Crystal & Symmetry & Case & Theory & Remark & Result \\
\hline
4H-SiC & P63mc & Rh on C's site, 4H polytype, quasi-cubic (k) C site, charge +1 & hybrid DFT (HSE06) & from a small supercell, whose images affect the defect strongly & distance from Rh to Si (the 3 nearest Si) 2.20 Å; stretching force constant between Rh and Si (the 3 nearest Si) 14.0 eV/Å²; distance from Rh to Si (the 4th nearest Si) 2.25 Å; stretching force constant between Rh and Si (the 4th nearest Si) 10.3 eV/Å² \\
Si-I & - & Rh on a lattice site, charge state +1 & DFT (r2SCAN) & - & distance from Rh to Si (the 4 nearest Si) 2.33 Å; stretching force constant between Rh and Si (the 4 nearest Si) 8.2 eV/Å² \\